Simulation summary

DFT (r2SCAN) run on ZrTi2N3 (#164) finished: density of states within about 0.4 eV of the Fermi level = 0.362 states/eV per atom
PET-MAD-S 1.6 (machine-learned potential) run on LaPtInGa2 (#129), (100) slab, 6.6 Å slab finished: surface energy = 1.09 J/m2
r2SCAN+SOC run on Sc2InSe (#166), point defect Sn_{In}, 1 out of 7 finished: density of states within about 0.4 eV of the Fermi level = 0.453 states/eV per atom
DFT-LDA run on Hf2Co2Zn (Immm), (010) surface, 10.3 Å film finished: density of states within about 0.2 eV of the Fermi level = 0.831 states/eV per atom
r2SCAN+rVV10 run on Nb2MoSe2Te4 (#156), point defect Bi_{Te} (site 3 of 4), 1 out of 16 (remark: doubtful: the cells may differ in a second way, such as a distortion that only some of them made, so their differences needn't come from the stated change) finished: density of states within about 0.4 eV of the Fermi level = 0.570 states/eV per atom
hybrid DFT (HSE06) run on KLiHgF6 (#149) finished: density of states within about 0.2 eV of the Fermi level = 0.921 states/eV per atom
hybrid DFT (HSE06) run on Y2Au2Pb (#136), (100) slab, 4.0 Å slab finished: calculated band gap = 0.00 eV
r2SCAN+rVV10 run on ScV2B6 (P6/mmm), Mn substituting for V, 1 in 12 (remark: doubtful: the cells may be in different spin or electronic states, so their differences needn't come from the stated change) finished: substitution energy = 1.24 eV
DFT (r2SCAN) run on MoAl5 (#167), point defect Si_{Al} (next to 9 Al and 3 Mo), 1 out of 40 finished: substitution energy = 0.75 eV
r2SCAN+rVV10 run on Ge2BiGaTe5 (#160) finished: formation energy = -0.13 eV/atom
PET-OMat-S (machine-learned potential) run on Ti3RhCo5Ir3 (#10) finished: volume = 12.8 Å³/atom
DFT (PBEsol) run on LaSc3Al8 (#156), point defect Hf_{Sc} (next to 12 Al, 1 La and 3 Sc), 1 out of 9 finished: substitution energy = 0.22 eV
DFT (r2SCAN) run on Pb5Sn2S7 (P-1) (remark: doubtful: it includes the strain energy of another functional's geometry) finished: formation energy = -0.58 eV/atom
r2SCAN+rVV10 run on MgMn2Cl6 (#12), neutral point defect Va_{Mn}, cell size N_atoms = 36 (remark: not the ground state) finished: mean outward shift of the defect site's first shell of neighbours = 0.093 Å, largest shift of a host atom = 0.260 Å
GW (G0W0 from r2SCAN) run on InAl3Te2S2 (#8) finished: calculated band gap = 0.67 eV
HISS run on YI3, neutral point defect Va_{Y} in a sheet, cell size N_atoms = 32 (remark: doubtful) finished: electron affinity = 6.40 eV
DFT (r2SCAN) run on HfTi3CrC5 (R3m), neutral C vacancy (site 5 of 5), 40-atom cell (remark: doubtful: the cells may be in different spin or electronic states, so their differences needn't come from the stated change) finished: density of states within about 0.4 eV of the Fermi level = 0.287 states/eV per atom, spin polarisation near the Fermi level = 32.12 %, net spin moment of the cell = 7.228 μB, largest spin moment on one atom = 1.930 μB
HISS run on MgCdZnSe3 (#186), (10-10) slab, 10.8 Å slab finished: calculated smallest direct gap = 2.880 eV
DFT-LDA run on PdIn (#12), point defect Pb_{In} (next to 5 In and 6 Pd), 1 out of 15 finished: density of states within about 0.4 eV of the Fermi level = 0.376 states/eV per atom
DFT (PBEsol) run on SrMg2SnSi (#107), (100) slab, 4.6 Å slab finished: density of states within about 0.2 eV of the Fermi level = 0.403 states/eV per atom
DFT (PBEsol) run on TaV2C2 (#166), point defect Zr_{V}, 1 out of 14 finished: substitution energy = -0.11 eV
DFT (r2SCAN) run on HfTa2MoC3 (#160), (11-20) slab, 4.7 Å slab finished: surface energy = 3.35 J/m2
DFT (PBEsol) run on Be2Zn3S3Se2 (#160), neutral point defect Va_{S} (next to 1 Be and 3 Zn), 40-atom supercell, referenced to the pure elements finished: formation energy = 3.83 eV
vdW-DF-C09 run on Ca2CuO3 (#71) finished: density of states within about 0.4 eV of the Fermi level = 0.127 states/eV per atom